Simulation summary

crystal	space group	theory	density of states within about 0.4 eV of the Fermi level [states/eV per atom]
Sn4AgIr3Ba2	C222	LDA	0.695